Computed values

Compound, System, Method, Remark, Quadrupole coupling C_Q of ¹⁷O [MHz]
amorphous In-Ga oxide (In:Ga = 1:5), "O atom (bonded to 4 Ga; 2.60 Å from the defect) at an O vacancy holding two H (charge 0; as two H on metals; the missing O was bonded to 3 Ga; nearest metals Ga at 1.9 Å, Ga at 1.9 Å, Ga at 2.1 Å, Ga at 3.1 Å and Ga at 3.6 Å)", HSE06 on r2SCAN geometries, such values missed their lab check; a learned potential made the glass, -4.67